Q: What does HSE06+D3(BJ) give for nitrogen-site carbon (site 2 of 8) in ordered Ga0.75Al0.25BN2 (Pm) (6.25% C) (remark: doubtful: the cell isn't fully relaxed)?
A: The calculated electronic gap between occupied and empty levels is 0.000 eV, the total spin moment per cell is 0.333 μ_B and the largest atomic spin magnetic moment is 0.132 μ_B.

Task: estimate the PBEsol+D3(BJ) result for In6AlSb7 (P1).
Answer: calculated electronic gap between occupied and empty levels 0.025 eV

Task: estimate the HSE06 result for a neutral F vacancy (next to 1 V) in Na2NiVF7 (Imma) (44-atom cell) (remark: not the ground state).
Answer: calculated electronic gap between occupied and empty levels 0.620 eV, total spin moment per cell 17 μ_B and largest atomic spin magnetic moment 2.284 μ_B

Q: What does PBEsol give for boron-site silicon (next to 4 N) in B5N3P2 (Imm2) (1 in 35)?
A: The calculated electronic gap between occupied and empty levels is 0.000 eV.

Task: estimate the r²SCAN+rVV10+SOC result for antimony-site sulfur (site 2 of 3) in Ga3In4Sb7 (R3) (1 in 14).
Answer: calculated electronic gap between occupied and empty levels 0.000 eV

Q: What does DD-r²SCANH give for strontium-site titanium (10-fold site) in palmierite-type strontium orthovanadate (1 in 6)?
A: The calculated electronic gap between occupied and empty levels is 3.559 eV, the total spin moment per cell is 2 μ_B and the largest atomic spin magnetic moment is 1.698 μ_B.

Task: estimate the PBEsol result for Cd substituting for Li in Li2MnBr4 (Cmmm) (1 in 8) (remark: doubtful).
Answer: calculated electronic gap between occupied and empty levels 0.021 eV

Q: What does LDA give for Pt substituting for Ge in hexagonal GeSb4Te7 (P-3m1) (1 in 4)?
A: The calculated electronic gap between occupied and empty levels is 0.000 eV.

Q: What does PBEsol give for a neutral H interstitial in SrAsH (R3m) (36-atom cell)?
A: The calculated electronic gap between occupied and empty levels is 0.000 eV and the calculated maximum gap around the Fermi energy is 0.340 eV.

Task: estimate the vdW-DF2 result for zinc-site selenium in anti-bixbyite trizinc dinitride (1 in 24).
Answer: calculated electronic gap between occupied and empty levels 0.102 eV

Q: What does SCAN give for silicon-site arsenic in zirconium silicon sulfide (ZrSiS) (P4/nmm) (1 in 8)?
A: The calculated electronic gap between occupied and empty levels is 0.000 eV.

Task: estimate the DSH result for a neutral vacant arsenic site in AsOF (P2_1) (36-atom cell).
Answer: calculated electronic gap between occupied and empty levels 3.647 eV, total spin moment per cell 1 μ_B and largest atomic spin magnetic moment 0.353 μ_B

Task: estimate the HSE06 result for a neutral vacant sodium site in Tl3NaBr4 (Cmmm) (32-atom cell).
Answer: calculated electronic gap between occupied and empty levels 0.000 eV

Task: estimate the LDA result for TlSe-type InGaTe2 (I4/mcm).
Answer: calculated electronic gap between occupied and empty levels 0.000 eV

Q: What does PBEsol give for nitrogen-site carbon (site 4 of 4) in GaSc6N7 (C2/m) (1 in 21)?
A: The calculated electronic gap between occupied and empty levels is 0.000 eV.

Q: What does vdW-DF2 give for a neutral selenium self-interstitial in Sb2Se (P-3m1) (36-atom cell)?
A: The calculated electronic gap between occupied and empty levels is 0.000 eV.

Q: What does PBEsol give for Zn substituting for Ge (site 1 of 2) in Ge (P43212) (1 in 48)?
A: The calculated electronic gap between occupied and empty levels is 0.000 eV.

Q: What does r2SCAN give for arsenic-site silicon (site 2 of 3) in Pt4SrAs6 (C2/c) (1 in 24)?
A: The calculated electronic gap between occupied and empty levels is 0.000 eV.

Task: estimate the LDA result for Cu2InGaSe2Te2 (C2).
Answer: calculated electronic gap between occupied and empty levels 0.000 eV

Q: What does LDA give for a neutral magnesium-on-tin antisite defect (site 1 of 2) in SnMgRbCs (Amm2) (32-atom cell)?
A: The calculated electronic gap between occupied and empty levels is 0.000 eV.

Task: estimate the sX-LDA result for molybdenum-site hafnium (site 1 of 2) in beta-magnesium molybdate (C2/m) (1 in 4).
Answer: calculated electronic gap between occupied and empty levels 1.817 eV, total spin moment per cell 2 μ_B and largest atomic spin magnetic moment 0.789 μ_B

Q: What does HSE06 give for nitrogen-site carbon (site 3 of 3) in Al2Ga4N5P (R3) (1 in 10)?
A: The calculated electronic gap between occupied and empty levels is 0.000 eV.

Task: estimate the HSE06 result for a neutral molybdenum-on-tellurium antisite defect (site 3 of 3) in ordered MoS0.5Te1.5 (P-6m2) (36-atom cell) (remark: doubtful: the moment doesn't fit the electron count, so bands are partly filled on this k-mesh).
Answer: calculated electronic gap between occupied and empty levels 0.000 eV, total spin moment per cell 1 μ_B and largest atomic spin magnetic moment 0.275 μ_B

Q: What does r2SCAN give for Bi substituting for Sn in Cu2CdSnS2Se2 (Fmm2) (1 in 4) (remark: doubtful: the moment doesn't fit the electron count, so bands are partly filled on this k-mesh)?
A: The calculated electronic gap between occupied and empty levels is 0.000 eV.